Calculated properties

According to DFT-r2SCAN, Sr3CdO [No. 123] has a formation energy from the elements of -1.30 eV/atom. At the G0W0@r2SCAN level, Sr2Sc2O5 [No. 12] (start: r²SCAN) shows a minimum direct G0W0 band gap (r2SCAN starting point) of 5.86 eV and an offset of the smallest direct gap above the band gap in G0W0 starting from r2SCAN of 0.06 eV.